First-principles data

When Ag₂GeTe₃ [No. 8] is calculated with DFT-HSE06, the density of states within about 0.4 eV of the Fermi energy is 0.129 states/eV per atom. We ran PET-MAD-S 1.6 (machine-learned potential) on ordered Mg₀.₆Hg₀.₄Te [No. 160] (under 4 GPa) and found that its atomic volume is 31.5 Å^3/atom.